Simulation summary

crystal & case & method & remark & result \\
\hline
a-InGaZnO (In:Ga:Zn = 2:1:1) & In atom (with a share of the trapped electrons; neighbours O at 2.10, 2.14, 2.23 and 2.36 Å; nearest metal In at 2.86 Å; 3.39 Å from the defect) at interstitial H (charge -1; as a hydroxyl; nearest metals Zn at 2.6 Å, Ga at 2.7 Å, In at 2.7 Å, In at 2.7 Å and Zn at 3.1 Å) & r2SCAN ΔSCF & not checked against measurements; a learned potential made the glass; it may ionize in a larger cell; metals trap two of the electrons, and in HSE06 such forms are almost never as stable as charge +1; without the cell's charged background, about 0.2 eV higher per unit of positive charge & core-level In 3d binding-energy shift (relative to its element's mean in the defect-free film) -0.74 eV \\
the aqueous oxidation of the Si-Si bond of SiF3-SiH2BH3⁻ (a cluster model of boron-doped silicon) by HO2⁻ & 3 further explicit waters, etchant at 1 mol/L, multistep oxidation & PBE0-D3(BJ)/SMD//B3LYP-D4 & this method missed its lab check; the change with temperature is unreliable; continuum solvation is poor at so high a charge & log10 of the Eyring rate per bond in s⁻¹ (80 °C, 1 mol/L of etchant) 7.1 \\